First-principles data

PBE0-D3(BJ)/SMD//B3LYP-D4 with 12 explicit outer waters gives the aqueous equilibrium [Sr(H2O)9]²⁺ + F⁻ ⇌ [SrF(H2O)7]⁺ + 2 H2O (remark: the same calculation in ωB97M-V/SMD missed its lab check; the method's mean absolute error on like measurements is 2.2 log units) a binding constant expressed as log10 K at 25 °C of 4.8.
ωB97M-V/SMD//B3LYP-D4 with 12 explicit outer waters gives [HfF3(H2O)5]⁺(aq) + F⁻(aq) ⇌ [HfF4(H2O)2](aq) + 3 H2O (remark: this method missed its lab check; the method's mean absolute error on like measurements is 1.8 log units) a binding constant expressed as log10 K at 25 °C of 2.4 and a standard molar Gibbs energy of reaction at 25 °C of -13.6 kJ mol⁻¹.
PBE0-D3(BJ)/SMD//B3LYP-D4 with no outer waters gives the complexation equilibrium [Mn(H2O)6]²⁺ + H3SiO4⁻ ⇌ [Mn(H3SiO4)(H2O)5]⁺ + H2O in water (ligand, in any protonation state: silicate) (remark: the same calculation in ωB97M-V/SMD missed its lab check; the method's mean absolute error on like measurements is 8.8 log units) a binding constant expressed as log10 K at 25 °C of 9.8.
LC-ωPBE-D3(BJ)/SMD//B3LYP-D4 with no outer waters gives the reaction of [Ni(H2O)6]²⁺ with C2H4NO2⁻ in water to give [Ni(C2H4NO2)(H2O)4]⁺ and 2 H2O (ligand, in any protonation state: acetohydroxamate) (remark: the same calculation in ωB97M-V/SMD missed its lab check; the method's mean absolute error on like measurements is 8.8 log units; a structure keeps a stray imaginary mode) a binding constant expressed as log10 K at 25 °C of 18.0.
ωB97M-V/SMD//B3LYP-D4 with 12 explicit outer waters plus a DLPNO-CCSD(T) correction found without them predicts that the aqueous equilibrium [Au(NH3)(H2O)3]³⁺ + NH3 ⇌ [Au(NH3)2(H2O)2]³⁺ + H2O (remark: the same calculation in ωB97M-V/SMD missed its lab check; the method's mean absolute error on like measurements is 2.3 log units; a structure keeps a stray imaginary mode) has a binding constant expressed as log10 K at 25 °C of 13.7.
ωB97M-V/C-PCM//B3LYP-D4 with no outer waters gives the reaction [Ni(H2O)6]²⁺ + C4H4O4²⁻ ⇌ [Ni(C4H4O4)(H2O)5] + H2O in aqueous solution (ligand, in any protonation state: succinate) (remark: the same calculation in ωB97M-V/SMD missed its lab check) a binding constant expressed as log10 K at 25 °C of 22.1.
ωB97M-V/SMD//B3LYP-D4 with 12 explicit outer waters gives the formation of [In(C2H4N4)(OH)(H2O)4]²⁺ from [In(H2O)6]³⁺ and C2H3N4⁻ in aqueous solution with release of H2O (ligand, in any protonation state: 3-amino-1,2,4-triazole) (remark: this method missed its lab check; the method's mean absolute error on like measurements is 1.8 log units) a binding constant expressed as log10 K at 25 °C of 12.0 and a standard molar Gibbs energy of reaction at 25 °C of -68.4 kJ mol⁻¹.
r²SCAN-D4/SMD//B3LYP-D4 with 12 explicit outer waters predicts that the reaction of [Cd(H2O)7]²⁺ with C4H4O6²⁻ in water to give [Cd(C4H4O6)(H2O)5] and 2 H2O (ligand, in any protonation state: L-tartrate) (remark: the same calculation in ωB97M-V/SMD missed its lab check; the method's mean absolute error on like measurements is 1.9 log units) has a binding constant expressed as log10 K at 25 °C of 4.8.